First-principles data

* Cd3HgS4 in R3m: mBJ onset of strong absorption (10 per μm) 3.359 eV, reflectance at 589 nm 17.04 %, refractive index at 589 nm 2.368, extinction coefficient at 589 nm 0.273, refractive index at 193 nm 2.732, extinction coefficient at 193 nm 0.859
* SnS2 (tin disulfide) in No. 187: r2SCAN+D3(BJ) onset of strong absorption (10 per μm) 2.700 eV, reflectance at 589 nm 24.84 %, refractive index at 589 nm 2.986, extinction coefficient at 589 nm 0.054, refractive index at 193 nm 2.310, extinction coefficient at 193 nm 2.009; vs experiment: SnS2 (CdI2 type, P-3m1): refractive index = 2.72 (single crystal, at 2100 nm, in the basal plane, 300 K, reflectivity)